Simulation summary

With ωB97M-V//ωB97X-D3(BJ), we obtain for the gas-phase dissociation ZrBr4⁻ → ZrBr3⁻ + Br (remark: not checked against measurements; a ground state's spin is unsure) a ΔE of dissociation at 0 K of 4.44 eV.
With ωB97M-V//ωB97X-D3(BJ), we obtain for the gas-phase dissociation TaCl3(OtBu)⁻ → TaCl3⁻ + OtBu (remark: not checked against measurements; spin-contaminated; a ground state's spin is unsure) a ΔE of dissociation at 0 K of 4.92 eV.
With ωB97M-V//ωB97X-D3(BJ), we obtain for the gas-phase dissociation SnMe2⁺ → SnMe + CH3⁺ (remark: not checked against measurements) a ΔE of dissociation at 0 K of 4.44 eV.
Calculations on the gas-phase dissociation PH2(NHtBu)⁺ → PH2⁺ + NHtBu with ωB97M-V//ωB97X-D3(BJ) (remark: not checked against measurements) yield a ΔE of dissociation at 0 K of 4.87 eV.
Calculations on the gas-phase dissociation C2F5CH=CH2⁻ (much stretched) → CF3CF2CHCH⁻ + H (parent molecule: 3,3,4,4,4-pentafluoro-1-butene) with ωB97M-V//ωB97X-D3(BJ) (remark: not checked against measurements; the ion is at best metastable; a dipole-bound anion wouldn't show in this basis) yield a ΔE of dissociation at 0 K of 2.79 eV.
Calculations on the gas-phase dissociation Hf(EtCp)(NMe2)3⁺ → Hf(NMe2)3⁺ + EtCp with ωB97M-V//ωB97X-D3(BJ) (remark: not checked against measurements) yield a ΔE of dissociation at 0 K of 3.00 eV.
Calculations on gas-phase CO elimination from Ru(CO)4⁻ yielding Ru(CO)3⁻ with ωB97M-V//ωB97X-D3(BJ) (remark: not checked against measurements) yield a ΔE of dissociation at 0 K of 1.73 eV.
Calculations on F⁻ formation from gas-phase AsO2F⁻ by neutral loss of AsO2 with ωB97M-V//ωB97X-D3(BJ) (remark: not checked against measurements) yield a ΔE of dissociation at 0 K of 3.47 eV.
With ωB97M-V//ωB97X-D3(BJ), we obtain for the gas-phase dissociation TaEtCl4⁺ → TaEtCl3⁺ (rearranged) + Cl (remark: not checked against measurements) a ΔE of dissociation at 0 K of 1.79 eV.
With ωB97M-V//ωB97X-D3(BJ), we obtain for the gas-phase dissociation Hf(OtBu)4⁻ → Hf(OtBu)3⁻ + OtBu (remark: not checked against measurements; the ion is at best metastable) a ΔE of dissociation at 0 K of 4.31 eV.
With ωB97M-V//ωB97X-D3(BJ), we obtain for gas-phase decomposition of the GeH3(OH)⁻ anion to OH⁻ and neutral GeH3 (remark: not checked against measurements; the ion is at best metastable) a ΔE of dissociation at 0 K of 1.77 eV.
Calculations on the gas-phase dissociation HfF4(CO)⁺ (in loosely held pieces) → HfF4⁺ + CO with ωB97M-V//ωB97X-D3(BJ) (remark: not checked against measurements; DFT may falsely share the charge between the ion's pieces) yield a ΔE of dissociation at 0 K of 1.89 eV.
Calculations on the gas-phase dissociation MoO2Cl2(NMe3)⁺ (in loosely held pieces) → MoO2Cl2 + NMe3⁺ with ωB97M-V//ωB97X-D3(BJ) (remark: not checked against measurements) yield a ΔE of dissociation at 0 K of 0.38 eV.
With ωB97M-V//ωB97X-D3(BJ), we obtain for the gas-phase dissociation Rh(Me-amd)(C2H4)⁻ → Rh(C2H4)⁻ + Me-amd (Me-amd: N,N'-dimethylacetamidinato) (remark: not checked against measurements; spin-contaminated) a ΔE of dissociation at 0 K of 3.52 eV.
Calculations on the gas-phase dissociation TaCl4(dmp)⁻ → TaCl3(dmp) + Cl⁻ (dmp: 3-dimethylaminopropyl) with ωB97M-V//ωB97X-D3(BJ) (remark: not checked against measurements) yield a ΔE of dissociation at 0 K of 2.22 eV.
Calculations on the gas-phase dissociation AlMe(dmae)⁺ → Al(dmae)⁺ + CH3 (dmae: 2-dimethylaminoethoxo) with ωB97M-V//ωB97X-D3(BJ) (remark: not checked against measurements) yield a ΔE of dissociation at 0 K of 3.82 eV.
Calculations on the gas-phase dissociation InMe3(NMe3)⁺ → InMe2(NMe3) + CH3⁺ with ωB97M-V//ωB97X-D3(BJ) (remark: not checked against measurements) yield a ΔE of dissociation at 0 K of 5.23 eV.
With ωB97M-V//ωB97X-D3(BJ), we obtain for the gas-phase dissociation Nb(NtBu)(NEt2)2⁺ (rearranged) → Nb(NEt2)2⁺ (rearranged) + NtBu (remark: not checked against measurements) a ΔE of dissociation at 0 K of 5.24 eV.
Calculations on the gas-phase dissociation PhEt⁺ → C8H9⁺ (SMILES C[CH]c1ccccc1) + H (parent molecule: ethylbenzene) with ωB97M-V//ωB97X-D3(BJ) (remark: not checked against measurements) yield a ΔE of dissociation at 0 K of 1.86 eV.
With ωB97M-V//ωB97X-D3(BJ), we obtain for the gas-phase dissociation WOCl4(NCMe)⁻ (in loosely held pieces) → WOCl3(NCMe)⁻ + Cl (NCMe: acetonitrile) (remark: not checked against measurements; a ground state's spin is unsure) a ΔE of dissociation at 0 K of 4.16 eV.
With ωB97M-V//ωB97X-D3(BJ), we obtain for the gas-phase fragmentation of precursor ion [Mo(O)H2]⁺ to rearranged product ion [MoH2]⁺ by neutral loss of O (remark: not checked against measurements) a ΔE of dissociation at 0 K of 5.01 eV.
With ωB97M-V//ωB97X-D3(BJ), we obtain for the gas-phase dissociation Mo(NtBu)2Cl⁺ → Mo(NtBu)2⁺ + Cl (remark: not checked against measurements) a ΔE of dissociation at 0 K of 3.62 eV.
With ωB97M-V//ωB97X-D3(BJ), we obtain for the gas-phase dissociation MoCl3(OEt)⁺ → MoCl2(OEt)⁺ + Cl (remark: not checked against measurements) a ΔE of dissociation at 0 K of 3.19 eV.
Calculations on the gas-phase dissociation C5F12⁻ (much stretched) → CF3CFCF2CF2CF3 + F⁻ (parent molecule: perfluoropentane) with ωB97M-V//ωB97X-D3(BJ) (remark: not checked against measurements) yield a ΔE of dissociation at 0 K of 1.74 eV.